DFT results

1. InGaNSb [P3m1], -2% biaxial strain in the (0001) plane: GGA-PBEsol perpendicular strain ε$_{⊥}$ along the (0001) normal 1.722 %
2. trilithium bismuthide (Li$_{3}$Bi) [P6$_{3}$/mmc], uniaxial strain ε = +1.6% along [11-20]: GGA-PBEsol lowest optical-branch frequency at the BZ center (negative for an imaginary mode) 37.07 cm^-1
3. Hg$_{2}$Zn$_{4}$Se$_{5}$Te [P3m1]: WC (remark: doubtful: it includes the strain energy of another functional's geometry) enthalpy of formation -0.45 eV per atom
4. ScGaAl2N4 [P-42m]: SevenNet-0+D3(BJ) (machine-learned potential) enthalpy of formation -1.30 eV per atom
5. MnSb$_{2}$Se$_{2}$Te$_{2}$, 2D form: vdW-DF2 direction-averaged hole mass m$_{h}$ (harmonic mean) 0.327 mₑ, maximum spin magnetic moment on a single atom 4.484 μ_B
6. ScNbH2 [Pmmm]: RPBE (remark: doubtful: it includes the strain energy of another functional's geometry) enthalpy of formation -0.24 eV per atom
7. 4H-germanium: GGA-PBEsol (remark: doubtful) ΔE (vs. P43212 phase) -94.53 meV atom⁻¹
8. monoclinic indium(II) selenide: PBE+D3(BJ) mean atomic volume 25.7 Å³/atom